Calculated properties

Calculations on an O atom (bonded to 4 In; 2.71 Å from the defect) at an O vacancy (charge +2; the missing O was bonded to 3 In and 1 Ga; nearest metals In at 2.2 Å, In at 2.3 Å, In at 2.4 Å, Ga at 2.4 Å and In at 3.1 Å) in a-InGaZnO (In:Ga:Zn = 4:1:1) with DFT-r2SCAN (remark: not checked against measurements; a learned potential made the glass; without the cell's charged background, about 0.2 eV higher per unit of positive charge; with the core hole its sign may differ) yield an initial-state O 1s binding-energy shift (relative to its element's mean in the defect-free film) of 0.92 eV and an initial-state O 1s binding-energy shift (relative to the same atom without the defect) of 0.81 eV.